crystal	space group	case	method	E_vac − E_VBM [eV]
K2PtSi2	P-3m1	(11-20) surface, film thickness 5.7 Å	r²SCAN	3.0